## SrMo(BO$_{3}$)$_{2}$ in R$\bar{3}$, #148
r2SCAN+U results
D$_{calc}$: 4.25 g/cm^3